DFT results

formula; space group; functional; bulk modulus [GPa]
Ag1 As2 In3 Te2; P4̄m2; r²SCAN+rVV10; 51
Ca2 Ge1 La1 N1; P4/mmm; DFT-r2SCAN; 70
Ca1 Hg1 O2; R3̄m; DFT-r2SCAN; 77
As1 Cu1 O4; Cmcm; DFT-r2SCAN; 98
Bi2 Mg1 O6 Sn1; R3; DFT-r2SCAN; 93
Fe1 Ni2 O6 Pd1; R3; r²SCAN+U; 197
O4 Ru1 Sb1; I4₁md; DFT-r2SCAN; 229
Au3 Hf2 Pd1; P4mm; DFT-r2SCAN; 176